Computed values

Within HSE12s, a film with its surfaces parallel to the (100) planes of In₅Ti₂ (about 10 Å thick, with cadmium in place of the outermost indium) (remark: doubtful) is found to have an electron work function of 3.69 eV.
Within PBEsol, the (110) surface of Co4NiIn5 (P4/mmm) (8.7 Å film) is found to have an electron work function of 4.62 eV.
Within HSE06, the (0001) surface of VRh3 (P63/mmc) (6.4 Å film) is found to have an electron work function of 4.91 eV.
A film with its surfaces parallel to the (100) planes of Ag₃Au₂ (about 10 Å thick, with cadmium in place of the outermost silver) was studied in SG4, where its electron work function equals 4.38 eV.
Within r2SCAN, the orthorhombic Ta₃HfSi₂ (110) surface (Fmm2) (slab thickness = 8.8 Å) is found to have an electron work function of 3.89 eV.
A film with its surfaces parallel to the (101̄0) planes of Ga₃Co₂RhZr₃ (~12 Å thick, indexed on the ordered crystal's axes, outermost Co replaced by Ni) was studied in PBEsol, where its electron work function equals 4.07 eV.
the hexagonal Zn₃RhCa₂ (101̄0) surface (P6₃/mmc) (slab thickness = 13.8 Å) was studied in PBEsol, where its electron work function equals 2.67 eV.
Within HSE06, a film with its surfaces parallel to the (110) planes of InZnLaCa (about 8 Å thick, with barium in place of the outermost calcium) is found to have an electron work function of 2.71 eV.
The (100) surface of Au8Ag3 (C2/m) (13.2 Å film) was studied in r²SCAN+SOC, where its electron work function equals 4.87 eV.
the monoclinic Ni₈PtCo₂ (001) surface (C2/m) (slab thickness = 10.7 Å) was studied in HISS, where its electron work function equals 3.89 eV.
A film with its surfaces parallel to the (100) planes of Al₃ZnTi₂ (with a thickness of about 8 Å, orientation given in the ordered crystal's own axes) was studied in HSE06, where its electron work function equals 4.21 eV.
Within SCAN+rVV10, the (10-10) surface of ScS (P63/mmc) (9.2 Å film) is found to have an electron work function of 3.68 eV.
The (001) surface of Pd2Ge3 (Pnma) (9.5 Å film) was studied in r²SCAN+SOC, where its electron work function equals 4.61 eV.
The (100) surface of Rh4Co (C2/m) (11.4 Å film) was studied in PBEsol+SOC, where its electron work function equals 4.97 eV.
The (11-20) surface of Mg4Ag3Sn (R-3m) (9.5 Å film) was studied in HSEsol, where its electron work function equals 4.08 eV.
Within BLYP, the (10-10) surface of MoPd2Au2 (P-3m1) (9.7 Å film) is found to have an electron work function of 4.40 eV.